Simulation summary

| Compound | Symmetry | System | Method | Remark | Result |
|---|---|---|---|---|---|
| CoBiSb2 | Immm, #71 | - | r2SCAN+rVV10 | - | net magnetic moment 0.00 μB per atom |
| Cu8AlGe | P21, #4 | wavelength: 633, thickness: 10 | r2SCAN, from the optical spectrum | - | plasma energy of the free electrons 3.98 eV |
| scheelite-type SrCrO4 | - | temperature: 300 | HSE06 | - | lattice thermal conductivity along c at 300 K by the Boltzmann equation in HSE06 1.65 W/(m K) |
| ordered Ga0.5Al0.5P | P-4m2, #115 | - | G0W0@r2SCAN (with r2SCAN's spin-orbit coupling added) | - | calculated least direct gap by G0W0 with spin-orbit coupling 2.55 eV; calculated excess of the least direct gap over the band gap by G0W0 with spin-orbit coupling 0.09 eV |
| RuIr2ZnGa2SnGe | Pnn2, #34 | - | HSE06 | - | calculated band gap 0.18 eV |
| NaLi7Cu4Pb2Sn2 | P-42m, #111 | - | r2SCAN, from the optical spectrum | - | plasma energy of the free electrons 5.93 eV |
| CuTiMoO6 | C2, #5 | - | r2SCAN | - | volume 11.2 Å³ per atom |
| VO2F | Cc, #9 | - | r2SCAN | - | largest coupling of a longitudinal thickness vibration 46.3 %; largest longitudinal piezoelectric strain coefficient 43.3 pC/N; largest longitudinal piezoelectric stress coefficient 4.18 C/m²; largest transverse coefficient e31,f of a clamped film 2.40 C/m²; largest longitudinal piezoelectric voltage coefficient 288.3 mV m/N; largest harvesting figure e31,f²/ε 22.9 GPa |
| (NO)(CO2)(BF4) | P21/m, #11 | - | r2SCAN+rVV10 | - | volume 12.7 Å³ per atom |
| Ba(N3)F | P4/nmm, #129 | - | HSE06 | - | calculated least direct gap 5.85 eV; density 3.90 g/cm³ |
| PbCdSiSe4 | Fdd2, #43 | - | r2SCAN+rVV10 | - | shear modulus 16 GPa; Young's modulus 42 GPa |
| CaLu3Sc4Ir8 | Pm-3m, #221 | - | r2SCAN | - | formation energy -0.94 eV per atom |
| LuNiO3 | Pnma | - | r2SCAN | - | formation energy -2.50 eV per atom |
| Na2Ga11O17 | R-3m, #166 | - | r2SCAN, for the best-conducting or the mean polarisation | - | photon energy at which transitions between bands give an ε2 of 1 for the best-conducting or the mean polarisation 5.60 eV; energy of the lowest plasmon for the best-conducting or the mean polarisation 1.38 eV |
| RbTlSe | R3m, #160 | - | r2SCAN+rVV10 | - | formation energy -0.85 eV per atom |
| SrF2 | P63/mmc, #194 | - | HSE06+D3 | with a line 89% as strong at 237 cm⁻¹ | frequency of the strongest Raman line in HSE06 95 cm⁻¹ |